## KMoN2 in C2/c
r2SCAN+rVV10 results
density ρ: 3.78 g/cm^3
energy above the lowest-energy combination of other phases: 68 meV/atom
cohesive energy: 4.67 eV per atom

## ErNi6Pt24Pb in P4/mmm
DFT-r2SCAN results
density ρ: 18.60 g/cm^3
energy above the lowest-energy combination of other phases: 43 meV/atom
density of states at the Fermi energy: 0.90 per eV per atom